Ni2Pd2Pt5FeCoMn in Pm by HSE (remark: doubtful: it includes the strain energy of another functional's geometry) -> energy of mixing from MnCoFe6Pd2Ni2 and MnCoPt6Pd2Ni2 in the Pm structure -3.774 meV/atom